Simulation summary

Task: estimate the DFT-PBEsol result for CaScSb [I4/mmm].
Answer: ΔHf -0.86 eV/atom

Q: What does DFT-PBEsol give for a (010) slab of magnesium cadmium mercury sulfide MgCdHgS3 (approximately 8 Å in thickness, {100}-oriented in the parent tetragonal frame, tellurium in place of the outermost sulfur)?
A: The mean nearest-neighbor separation is 2.524 angstrom, the thickness excluding van der Waals radii is 7.684 angstrom and the shortest interatomic distance between a substituted site and the remainder of the film is 2.690 angstrom.

Q: What does DFT (LDA) give for a V_Ge[0] center (site 1 of 4) in barium germanide Ba3Ge4 [Cmmm] (28-atom supercell, Ba-rich conditions) (remark: doubtful: it includes the strain energy of another functional's geometry)?
A: The formation energy E_f is 0.16 eV.

Task: estimate the r2SCAN+D3(BJ) result for CaGe2O5 [Pbam].
Answer: ΔHf -2.34 eV/atom

Q: What does DFT-r2SCAN give for Ga substituting for Si (5-fold site) in Ca2Zn4GeSi3 [C222] (1 in 9)?
A: The unit cell dimension a is 5.897 angstrom, the cell parameter along the b axis is 5.905 angstrom, the unit-cell parameter c is 10.52 angstrom, the average nearest-neighbor distance at the 5-coordinate dopant site is 2.515 angstrom and the relative variation of the volume per atom is 0.234 %.

Task: estimate the DFT-PBEsol result for KRb5Br6 [Cm].
Answer: bulk modulus B 14 GPa

Q: What does PET-OMat-S (machine-learned potential) give for GaB4As5 [Imm2]?
A: The GH is 87.98 GPa, the E_VRH is 207.8 GPa, the VRH Poisson's ratio is 0.181, the Vickers hardness HV from an empirical formula is 13.29 GPa, the speed of sound (longitudinal, polycrystalline) is 6.601 km s⁻¹ and the speed of sound (shear waves, polycrystal) is 4.120 km s⁻¹.

Q: What does DFT-PBEsol give for a (110) slab of lanthanum copper tin antimonide LaCu2SnSb (approximately 9 Å in thickness, {100}-oriented in the parent tetragonal frame, silver in place of the outermost copper)?
A: The work function φ is 3.94 eV.